* (110) B2 LaZn surface, film thickness 10.6 Å: r²SCAN density of states within about 0.2 eV of the Fermi level 0.969 states/eV per atom
* (111) L12 FePd₃ surface, film thickness 4.5 Å: LDA (VWN) density of states within about 0.2 eV of the Fermi level 1.088 states/eV per atom, spin polarisation near the Fermi level -56.50 %, largest spin moment on one atom 3.302 μB
* (112̄0) C₂SiV surface (No. 156), film thickness 6.2 Å: LDA density of states within about 0.2 eV of the Fermi level 0.469 states/eV per atom
* (110) NiW surface (No. 123), film thickness 7.5 Å: GGA-PBE density of states within about 0.2 eV of the Fermi level 0.913 states/eV per atom
* Ti3N2 (R-3c): GGA-PBEsol density of states within about 0.2 eV of the Fermi level 0.416 states/eV per atom
* ScVB2 (P21/m), (010) surface, 6.1 Å film: GGA-PBEsol density of states within about 0.2 eV of the Fermi level 0.719 states/eV per atom
* (010) N₄NbTiZr₂ surface (No. 12), film thickness 7.9 Å: GGA-PBE density of states within about 0.2 eV of the Fermi level 0.537 states/eV per atom
* AuAgSn2, (10-10) film, about 7 Å thick, with Pd for the outermost Sn: LDA density of states within about 0.2 eV of the Fermi level 0.400 states/eV per atom
* PtCu3 (C2/m), (010) surface, 8.1 Å film: GGA-PBEsol (remark: doubtful) density of states within about 0.2 eV of the Fermi level 0.273 states/eV per atom
* Cu3Bi2 (P-3m1), sheet, 3 layers: PBE+D3(BJ) (remark: doubtful) density of states within about 0.2 eV of the Fermi level 0.414 states/eV per atom
* MgHg2, (001) film, about 14 Å thick (on the ordered crystal's own axes): revPBE density of states within about 0.2 eV of the Fermi level 0.384 states/eV per atom
* (100) Au₂Ca₂Pb surface (No. 127), film thickness 11.7 Å: GGA-PBE (remark: doubtful) density of states within about 0.2 eV of the Fermi level 0.489 states/eV per atom
* 1T-PtSe₂, nanosheet, 4 ML: PBE+D3(BJ) (remark: doubtful) density of states within about 0.2 eV of the Fermi level 0.192 states/eV per atom
* Pt2Mo-type VNi2 (Immm): LDA density of states within about 0.2 eV of the Fermi level 0.803 states/eV per atom, mean Fermi velocity 3.702 10⁵ m/s
* NiPtZn₂, (110)-cut slab, ~9 Å thick ({101} of the parent tetragonal lattice), outermost Ni replaced by Co: GGA-PBEsol density of states within about 0.2 eV of the Fermi level 0.745 states/eV per atom, spin polarisation near the Fermi level -52.03 %, largest spin moment on one atom 1.235 μB
* HfTi2C3 (P-3m1), (10-10) surface, 8.2 Å film: r²SCAN density of states within about 0.2 eV of the Fermi level 0.575 states/eV per atom
* (100) CSiTi₂ surface (No. 31), film thickness 7.5 Å: GGA-PBEsol density of states within about 0.2 eV of the Fermi level 0.477 states/eV per atom
* AuCu4Al5 (Cm), (010) surface, 4.1 Å film: BLYP (remark: doubtful) density of states within about 0.2 eV of the Fermi level 0.415 states/eV per atom
* (110) CsCl-type AuLu surface, film thickness 15.0 Å: WC density of states within about 0.2 eV of the Fermi level 0.621 states/eV per atom
* (112̄0) C₂NbTa surface (No. 187), film thickness 11.0 Å: LDA density of states within about 0.2 eV of the Fermi level 0.326 states/eV per atom
* Ti2SiGe3 (C2), (100) surface, 8.6 Å film: LDA density of states within about 0.2 eV of the Fermi level 0.531 states/eV per atom
* (110) anatase-type IrO₂ surface, film thickness 4.1 Å: r²SCAN density of states within about 0.2 eV of the Fermi level 0.752 states/eV per atom
* Al₂Ga, (001)-cut slab, ~9 Å thick ({111} of the parent cubic lattice), outermost Al replaced by Sn: WC density of states within about 0.2 eV of the Fermi level 0.514 states/eV per atom
* Ag₂CuSn (No. 11): r²SCAN density of states within about 0.2 eV of the Fermi level 0.250 states/eV per atom
* AsFeNa (No. 129): GGA-PBEsol (remark: doubtful) density of states within about 0.2 eV of the Fermi level 0.512 states/eV per atom
* (111) fluorite-type Al₂Pt surface, film thickness 6.8 Å: GGA-PBEsol density of states within about 0.2 eV of the Fermi level 0.464 states/eV per atom
* (100) Ga₅W₂ surface (No. 127), film thickness 4.5 Å: GGA-PBE density of states within about 0.2 eV of the Fermi level 0.406 states/eV per atom
* Mo₂Nb (No. 69): GGA-PBEsol density of states within about 0.2 eV of the Fermi level 0.525 states/eV per atom, mean Fermi velocity 8.064 10⁵ m/s, shear modulus (Hill average) 105.0 GPa, Young's modulus (Hill average) 276.3 GPa, Poisson's ratio (Hill average) 0.316, longitudinal speed of sound in a polycrystal 6.279 km/s
* (001) δ′-NTi₂ surface, film thickness 6.6 Å: optB86b-vdW density of states within about 0.2 eV of the Fermi level 0.688 states/eV per atom
* (112̄0) MoN₂Ti surface (No. 187), film thickness 7.0 Å: r²SCAN density of states within about 0.2 eV of the Fermi level 0.602 states/eV per atom
* Se₄SnTi (No. 31), nanosheet, 4 ML: optB88-vdW density of states within about 0.2 eV of the Fermi level 0.347 states/eV per atom
* (100) Fe₂LaSi₂ surface (No. 139), film thickness 8.1 Å: LDA (remark: doubtful) density of states within about 0.2 eV of the Fermi level 1.401 states/eV per atom